Calculated properties

HSE06 predicts that Pt₃SSe₃Te₂ (space group Cm) (+1% biaxial strain parallel to (001)) has a DOS within ~0.2 eV of EF of 0.212 states/eV per atom.
TM gives AlGaCo₂Ir₂Hf₂ (space group P-4m2) (-2.4% biaxial strain parallel to (001)) a DOS within ~0.2 eV of EF of 0.287 states/eV per atom, a DOS spin polarization near EF of 93.89 % and a max. atomic spin moment ms of 1.052 Bohr magnetons.